At the r²SCAN on HSE06 geometries level, Ru on Al's site in wurtzite AlN (P63mc) (charge 0, spin 1/2, about C1 symmetry, nucleus: Al with 4 N at 1.86 to 1.89 Å, 3.21 Å from the atom with the most spin) shows a quadrupole coupling eQVzz/h of ²⁷Al of -2.06 MHz and a net spin on the atom (in its Voronoi cell) of 0.015 electrons.